When ZnCo3N (space group Pm-3m) is calculated with MACE-MPA-0 (machine-learned potential), the volume is 10.4 Å³ per atom.
We ran PBEsol+DMFT on TiTaSi2 (titanium tantalum silicide) (space group P2/m) and found that its largest lasting moment of a d shell in the paramagnet is 0.161 μB, its largest instantaneous moment of a d shell is 1.616 μB and its mass enhancement of the quasiparticles is 1.084.
When YAuNiGe2 (space group I-4m2) is calculated with GGA-PBEsol, the lowest optical phonon at the zone centre (negative if imaginary) is 44.81 cm⁻¹, the resistivity from phonons at 300 K (in the basal plane) is 29.67 μΩ cm, the resistivity from phonons at 300 K (along c) is 13.11 μΩ cm, the electron-phonon coupling constant λ is 0.440 and the electrons' mean free path at 300 K is 6.733 nm.
We ran GGA-PBEsol on Be2CdZn2Te5 (beryllium cadmium zinc telluride) (space group I-4m2) and found that its elastic Debye temperature is 236.4 K.